First-principles data

rhombohedral AlLaO3, Ni-for-Al substitution (NiAl), in its lowest form at each charge / hybrid DFT (HSE06) (remark: not checked against measurements) / ε(0/−1) − Ev: 1.57 eV
monoclinic O2Zr (space group P2_1/c, monoclinic), Se-for-O substitution (SeO), on the O site with 3 Zr neighbours at a mean 2.09 Å, net spin 1 μB at charge +3 and 0 μB at charge +2 / DFT (r2SCAN) (remark: it has rearranged away from the named sites; one charge is never the lowest (negative U); this method missed its lab check) / ε(+3/+2) − Ev: 0.71 eV / Ec − ε(+3/+2): 3.44 eV
ordered Mg0.75Cd0.25Te (space group P-43m, cubic), Re-for-Mg substitution (ReMg), an ordered alloy / hybrid DFT (HSE06) (remark: spin-orbit coupling matters here, and is left out; less sure for a partly filled d or f shell; the host's gap may be too narrow) / ε(+2/+1) − Ev: 0.41 eV / Ec − ε(+2/+1): 2.34 eV / ε(+1/0) − Ev: 1.03 eV / Ec − ε(+1/0): 1.73 eV
ferroelectric orthorhombic HfO2, Si–Ti complex (SiHf–TiHf), in its lowest form at each charge / DD-r2SCAN (remark: not checked against measurements) / ε(0/−1) − Ev: 4.22 eV / linear pressure coefficient of ε(0/-1) − E_VBM: 5 meV/GPa / d[EC − ε(0/-1)]/dP: 6 meV/GPa
beta-Ga2O3 (space group C2/m), Na on Ga's site, on the Ga site with 6 O neighbours at a mean 2.00 Å, net spin 1 μB at charge +1 and 0 μB at charge 0 / DFT (r2SCAN) (remark: the spin is unsure; this method missed its lab check) / ε(+1/0) − Ev: 0.18 eV / Ec − ε(+1/0): 2.84 eV
yttrium aluminum nitride (YAl3N4) (space group Cm, monoclinic), Be-for-Y substitution (BeY), an ordered alloy / DD-RSH-CAM (remark: this method missed its lab check) / ε(+1/−1) − Ev: 1.95 eV / Ec − ε(+1/−1): 2.30 eV
wurtzite AlN, Hf–Ti complex (HfAl–TiAl), in its lowest form at each charge / DFT (r2SCAN) (remark: its two charges lie on unlike sites or axes; not checked against measurements) / ε(+1/0) − Ev: 3.54 eV / linear pressure coefficient of ε(+1/0) − E_VBM: 11 meV/GPa / d[EC − ε(+1/0)]/dP: 32 meV/GPa
zircon-type O4SiZr, La-for-Zr substitution (LaZr), net spin 1 μB at charge 0 and 0 μB at charge -1 / DD-r2SCAN / ε(0/−1) − Ev: 1.10 eV / Ec − ε(0/−1): 6.58 eV
rutile GeO2 (space group P4_2/mnm, tetragonal), Al–Si complex (AlGe–SiGe), in its lowest form at each charge / HSEsol (remark: its two charges lie on unlike sites or axes; not checked against measurements) / ε(0/−1) − Ev: 0.30 eV / linear pressure coefficient of ε(0/-1) − E_VBM: -4 meV/GPa / d[EC − ε(0/-1)]/dP: 56 meV/GPa
Si2N2O (space group Cmc21), F on O's site next to P on Si's site, in its lowest form at each charge / DD-r2SCAN (remark: not checked against measurements) / ε(+1/0) − Ev: 3.25 eV / linear pressure coefficient of ε(+1/0) − E_VBM: 35 meV/GPa / d[EC − ε(+1/0)]/dP: 28 meV/GPa
ZnTe (space group F-43m), Sb on Zn's site, in its lowest form at each charge / hybrid DFT (HSE06) (remark: not checked against measurements) / ε(+2/+1) − Ev: 0.11 eV / linear pressure coefficient of ε(+2/+1) − E_VBM: -15 meV/GPa / d[EC − ε(+2/+1)]/dP: 124 meV/GPa
interstitial Ta solute atom in hydrogen-containing amorphous silicon nitride (SiN:H, 20% H), mean over cells' lowest sites / HSE06 on r2SCAN geometries (remark: not checked against measurements; the glass is a bond-switching model) / ε(+2/+1) − Ev: 1.26 eV / ε(+1/0) − Ev: 2.77 eV